Computed values

crystal, space group, case, functional, remark, result, experimental value
gallium arsenide, I-4m2, -2% biaxial strain in the (001) plane, PBE, -, calculated widest gap near the Fermi level 0.223 eV; calculated gap between filled and empty levels 0.223 eV, "unstrained GaAs (sphalerite, F-43m): band gap = 1.42 eV (298 K)"
HgZnTe2 (11-20), R3m, d_slab = 8.8 Å, PBE, -, calculated smallest direct gap 1.244 eV, -
CoAlO3, R-3, "(11-20) surface, 7.2 Å film", PBEsol, -, mean distance to the nearest neighbour 1.837 Å; distance between the film's outermost nuclei 6.636 Å; shortest distance between two atoms 1.780 Å, -
arsenic trisulfide, P2_1/c, "isolated sheet, layer count 2", PBEsol+D3(BJ), -, ionization energy 5.7 eV, -
Cu2InAlO4, C2/m, -, PBE, -, formation energy -1.6 eV per atom, -
MgCr2Se4, Fd-3m, -, PBEsol, -, shear modulus (Hill average) 24.13 GPa; Young's modulus (Hill average) 65.19 GPa; elastic constant C11 92.39 GPa; elastic constant C12 63.01 GPa; elastic constant C44 33.66 GPa; largest spin moment on one atom 2.806 μB, -
Ag5Pb2O6, P-31m, "neutral N interstitial, 26-atom cell", PBE, -, density of states within about 0.4 eV of the Fermi level 0.167 states/eV per atom, -
niobium disulfide, P6_3/mmc, -, LDA, -, density of states within about 0.2 eV of the Fermi level 0.851 states/eV per atom, -
Hf2TiC3, P-3m1, "N_C center (next to 3 Hf and 3 Ti), 1 out of 12", PBE, -, lattice constant a 3.220 Å; lattice constant c 7.852 Å; mean distance from the doped site to its 6 nearest neighbours 2.266 Å; change in volume per atom -0.476 %, -
indium nitride, -, "film, in (11-20) orientation,, thickness ≈ 7 Å, Ga substituted for the outermost In", PBE, -, electron affinity 4.9 eV, -
rock-salt thallium iodide, -, "neutral v_I center, I-rich limit, 32-atom supercell", BLYP, doubtful: it includes the strain energy of another functional's geometry, formation energy 2.5 eV, -
Al2CTe, R3m, -, PET-MAD-S 1.6 (machine-learned potential), -, shear modulus (Hill average) 48.32 GPa; Young's modulus (Hill average) 119.0 GPa; elastic constant C11 169.5 GPa; elastic constant C12 35.33 GPa; elastic constant C13 32.16 GPa; elastic constant C33 132.6 GPa, -
ZnTiSb2, R3m, "isolated sheet, layer count 4", optB88-vdW, doubtful, ionization energy 4.5 eV, -
GeSiO4 (100), P-42_1m, d_slab = 4.3 Å, PBEsol, -, mean distance to the nearest neighbour 1.752 Å; distance between the film's outermost nuclei 4.038 Å; shortest distance between two atoms 1.714 Å, -
PbSnS2 (010), Amm2, d_slab = 6.2 Å, r2SCAN, -, ionization energy 4.9 eV, -
HfSnO4, Pmma, "N substituting for O (next to 1 Hf and 1 Sn), 12.5% N", PBEsol, doubtful, calculated widest gap near the Fermi level 1.400 eV, -